Y2Si2O7 (space group P21/m, No. 11) / DFT-r2SCAN / density 4.06 g/cm³ / energy above competing phases 6 meV/atom / cohesive energy 6.91 eV/atom; vs expt.: Y2Si2O7 (phase not stated): density 4.06 g/cm³
BeSiP2 (space group I-42d, No. 122) / r²SCAN+rVV10 / density 2.48 g/cm³ / energy above competing phases -153 meV/atom / cohesive energy 4.40 eV/atom
SrLi2SiSe4 (space group I-42m, No. 121) / DFT-r2SCAN / density 3.90 g/cm³ / energy above competing phases -22 meV/atom / cohesive energy 3.86 eV/atom
YAlSe3 (space group Pnma) / DFT-r2SCAN / density 4.90 g/cm³ / energy above competing phases 98 meV/atom / cohesive energy 4.56 eV/atom
Cu2HgSiSe4 (space group Pmn21) / DFT-r2SCAN / density 6.19 g/cm³ / energy above competing phases -3 meV/atom / cohesive energy 3.23 eV/atom; vs expt.: density 6.248 g/cm³ (wurtz-stannite, 300 K, X-ray)
GaNiCa2O5 (space group Ima2, No. 46) / DFT-r2SCAN / density 4.53 g/cm³ / energy above competing phases 13 meV/atom / cohesive energy 5.22 eV/atom / states at Fermi level 0.08 per eV per atom
orthorhombic ZnCu2SiSe4 / DFT-r2SCAN / density 5.27 g/cm³ / energy above competing phases 4 meV/atom / cohesive energy 3.49 eV/atom; vs expt.: density 5.22 g/cm³ (orthorhombic wurtz-stannite, observed)
ScCu2Al (space group Fm-3m) / DFT-r2SCAN / density 5.66 g/cm³ / energy above competing phases -17 meV/atom / cohesive energy 4.28 eV/atom / states at Fermi level 0.36 per eV per atom
Mn2CuTe4 (space group Fd-3m, No. 227) / DFT-r2SCAN / density 6.29 g/cm³ / energy above competing phases -9 meV/atom / cohesive energy 3.16 eV/atom / states at Fermi level 0.40 per eV per atom
IrTa (space group Pmma, No. 51) / DFT-r2SCAN / density 19.55 g/cm³ / energy above competing phases 10 meV/atom / cohesive energy 8.18 eV/atom / states at Fermi level 0.71 per eV per atom
KRh4Sb12 (space group Im-3) / DFT-r2SCAN / density 7.68 g/cm³ / energy above competing phases -3 meV/atom / cohesive energy 3.58 eV/atom / states at Fermi level 0.41 per eV per atom
Ag5Pd3 (space group Cmmm, No. 65) / rev-vdW-DF2 / density 10.93 g/cm³ / energy above competing phases 7 meV/atom / states at Fermi level 0.34 per eV per atom
Pt3Ca2Sb4 (space group I4/mmm, No. 139) / DFT-r2SCAN / density 9.07 g/cm³ / energy above competing phases 128 meV/atom / cohesive energy 4.26 eV/atom / states at Fermi level 0.40 per eV per atom
Zn5TeSe4 (space group P3m1) / r²SCAN+rVV10 / density 5.43 g/cm³ / energy above competing phases 24 meV/atom / cohesive energy 2.92 eV/atom
Ti2ZnMgO6 (space group R3, No. 146) / DFT-r2SCAN / density 4.55 g/cm³ / energy above competing phases 4 meV/atom / cohesive energy 5.91 eV/atom
SbTe (space group P-3m1, No. 164) / r²SCAN+D4 / density 6.34 g/cm³ / energy above competing phases 3 meV/atom / states at Fermi level 0.02 per eV per atom
Ta2NiB2 (space group Immm) / DFT-r2SCAN / density 13.36 g/cm³ / cohesive energy 7.32 eV/atom / states at Fermi level 0.42 per eV per atom
InMnBiO5 (space group Pbam, No. 55) / r²SCAN+U / density 7.49 g/cm³ / energy above competing phases 10 meV/atom
WSn3O6 (space group P-1, No. 2), spin-restricted / DFT-r2SCAN / density 6.25 g/cm³ / cohesive energy 5.13 eV/atom
CuV2 (space group P21/m, No. 11) / OFR2 / density 7.35 g/cm³ / states at Fermi level 1.16 per eV per atom
Mg2SiSe4 (space group Pnma) / r²SCAN+rVV10 / density 4.03 g/cm³ / energy above competing phases -26 meV/atom / cohesive energy 3.84 eV/atom
Au3Pt2Y (space group Imm2, No. 44) / DFT-r2SCAN / density 15.95 g/cm³ / energy above competing phases 7 meV/atom / cohesive energy 4.94 eV/atom / states at Fermi level 0.26 per eV per atom
ZrY5N4 (space group C2/m, No. 12) / DFT-r2SCAN / density 5.63 g/cm³ / energy above competing phases 87 meV/atom / cohesive energy 6.04 eV/atom / states at Fermi level 0.32 per eV per atom
Nb4ZnLi2O12 (space group P1, No. 1) / DFT-r2SCAN / density 4.94 g/cm³ / energy above competing phases 34 meV/atom / cohesive energy 6.09 eV/atom
melilite-type CoBa2Ge2O7 / r²SCAN+U / density 5.00 g/cm³ / energy above competing phases -21 meV/atom
ZnPtGe (space group Pnma, No. 62) / DFT-r2SCAN / density 11.62 g/cm³ / cohesive energy 4.02 eV/atom / states at Fermi level 0.232 per eV per atom
ZrSi2-type LuGe2 / DFT-r2SCAN / density 8.88 g/cm³ / energy above competing phases 8 meV/atom / cohesive energy 4.62 eV/atom / states at Fermi level 0.37 per eV per atom
CuS2 (space group Pnnm, No. 58) / DFT-r2SCAN / density 4.32 g/cm³ / energy above competing phases 7 meV/atom / cohesive energy 3.46 eV/atom / states at Fermi level 0.42 per eV per atom; vs expt.: CuS2 (pyrite type, Pa-3): density 4.24 g/cm³
Ca3Al2O6 (space group R-3m) / r²SCAN+rVV10 / density 2.99 g/cm³ / energy above competing phases 109 meV/atom / cohesive energy 6.08 eV/atom; vs expt.: Ca3Al2O6 (cubic, Pa-3): density 3.04 g/cm³ (298 K)
Ir9La2B6 (space group P6/mmm, No. 191) / DFT-r2SCAN / density 14.29 g/cm³ / energy above competing phases -64 meV/atom / cohesive energy 7.06 eV/atom / states at Fermi level 0.22 per eV per atom
MgCdZn2S4 (space group I-42m) / r²SCAN+rVV10 / density 3.83 g/cm³ / energy above competing phases 32 meV/atom / cohesive energy 3.43 eV/atom
La2Co2Cl (space group P-6m2) / DFT-r2SCAN / density 6.02 g/cm³ / energy above competing phases -18 meV/atom / cohesive energy 4.56 eV/atom / states at Fermi level 0.60 per eV per atom